{"compound": "additional lanthanum atom in the amorphous Ta₂O₅ matrix", "system": "in charge state +3, mean value across supercells", "method": "DFT (r2SCAN)", "remark": "a learned potential made the glass", "Bader charge of La at the transition state of migration [e]": 2.18, "total spin moment at the transition state (TS) of the hop [μ_B]": 0, "d_min(La–X), X = any atom, migration saddle point [Å]": 2.19, "transition-state strain energy of the glass matrix for migration [eV]": 4.70}
{"compound": "C at the Cu(111)/β-Si₃N₄(0001) coincidence interface", "system": "solute coverage 1 atom per 0.50 nm², 9:1 coincidence cell, 0° rotation, Si₃N₄ strained -0.3% and -0.3%", "method": "DFT (PBEsol)", "remark": "not checked against measurements; an idealized interface, with no sites tried inside the Si3N4", "segregation energy from interstitial solution in bulk copper to the energetically most favourable site (negative if bound) [eV]": -0.99}
{"compound": "Lu-doped layered hexagonal Al₀.₇₅Sc₀.₂₅N (2.08% of cation sites, layers held flat)", "system": "fully relaxed, single Al₃₅Sc₁₂LuN₄₈ SQS", "method": "r²SCAN+rVV10", "cell volume normalised by the number of cation sites [Å^3]": 21.43, "lattice parameter ratio c/a": 1.251}
{"compound": "OH-terminated amorphous SiO₂ (4.1 OH nm⁻²)", "system": "diethylzinc adsorbed on a full inhibitor layer of (dimethylamino)trimethylsilane (bound by SiMe3(NMe2) + H* → SiC3H9* + C2H7N; 2.8 per nm²), less one molecule per cell,, 1.45 nm² periodic slab model", "method": "ωB97M-V//r²SCAN+rVV10", "remark": "not checked against measurements; one patch of a glass that a learned potential made; the slab has a lower form", "E_ads of the molecule (negative = bound) [eV]": -0.84}
{"compound": "LaNi₂AsN", "space_group": "Cmcm", "system": "structure optimized with r2SCAN, axes chosen so that b > c > a", "method": "DFT (PBEsol)", "ρλ along the a axis at constant λ [×10⁻¹⁶ Ω m²]": 13.2, "(ρ₀λ)_b, constant mean free path [×10⁻¹⁶ Ω m²]": 17.3, "ρ₀λ product along c (constant mean free path approximation) [×10⁻¹⁶ Ω m²]": 14.4, "resistivity × mean free path (constant MFP, based on direction-averaged conductivity) [×10⁻¹⁶ Ω m²]": 14.8}
{"compound": "the reaction CHCC(O)CHC* → CCHCO* + CHC* on Ir(211)", "method": "harmonic transition-state theory on optB88-vdW//rev-vdW-DF2", "remark": "the same calculation in rev-vdW-DF2 missed its lab check on barriers", "log10(k_1/s⁻¹), forward step, T = 200 °C": 1.6, "log10(k_1/s⁻¹), forward step, T = 300 °C": 3.6, "log10(k_1/s⁻¹), forward step, T = 400 °C": 5.1, "log10(k_rev/s⁻¹) at 300 °C, per site at unit coverages": -2.7}
{"compound": "reaction H₂* + Cl* → HCl* + H* on Mo(110) precovered with 8.9 Cl per nm²", "system": "periodic surface cell of 1.12 square nanometres", "method": "harmonic transition-state theory on RPBE//rev-vdW-DF2", "remark": "the barrier may be too high, as the path starts above the reactants' lowest state; the layer rearranges into a higher form than its reference, and a lower one may exist", "log10 of the forward rate coefficient in s⁻¹ per surface site at 200 °C, for unit coverages of the reactants": 0.8, "log10 of the forward rate coefficient in s⁻¹ per surface site at 300 °C, for unit coverages of the reactants": 2.2, "log10 of the forward rate coefficient in s⁻¹ per surface site at 400 °C, for unit coverages of the reactants": 3.2}
{"compound": "titanium monoboride", "space_group": "Pnma", "method": "r²SCAN+SOC", "remark": "not checked against measurements", "specific Sharvin conductance, (001) plane [×10¹⁵ S/m²]": 0.556, "specific Sharvin conductance, (100) plane [×10¹⁵ S/m²]": 0.509, "specific Sharvin conductance, (010) plane [×10¹⁵ S/m²]": 1.02, "specific Sharvin conductance, (110) plane [×10¹⁵ S/m²]": 0.941, "specific Sharvin conductance, (101) plane [×10¹⁵ S/m²]": 0.532, "specific Sharvin conductance, (011) plane [×10¹⁵ S/m²]": 0.896}